Calculations on near-interfacial nitrogen vacancy in the SiO2/GaN(1-100) system (1.7 Å deep in GaN, measured from interface 1, 4-fold coordinated by Ga) with hybrid DFT (HSE06) (remark: one site in one model; a metastable level; includes a wider rearrangement of the stack; this method missed its lab check; includes rebonding) yield a Franck–Condon (vertical) charge transition level, 0 → -1, above the GaN valence band edge of 3.75 eV, a Franck-Condon relaxation energy in charge state -1 after the vertical transition from 0 of 0.77 eV, a Franck–Condon (vertical) charge transition level, -1 → 0, above the GaN valence band edge of 1.81 eV, a Franck-Condon relaxation energy in charge state 0 after the vertical transition from -1 of 1.17 eV and a ΔQ (0/-1) of 12.2 amu^½ Å.
Calculations on a Ga vacancy near the interface of pseudomorphic Al0.5Ga0.5N on GaN(0001) (6.2 Å into the GaN from interface 1, the Ga face, (0001), of GaN against Al0.5Ga0.5N, at a site bonded to 4 N) with hybrid DFT (HSE06) (remark: one site in one model; this method missed its lab check) yield a Franck–Condon (vertical) charge transition level, -1 → -2, above the GaN valence band edge of 2.42 eV, a Franck-Condon relaxation energy in charge state -2 after the vertical transition from -1 of 0.61 eV, a Franck–Condon (vertical) charge transition level, -2 → -1, above the GaN valence band edge of 1.28 eV, a Franck-Condon relaxation energy in charge state -1 after the vertical transition from -2 of 0.54 eV and a ΔQ (-1/-2) of 1.8 amu^½ Å.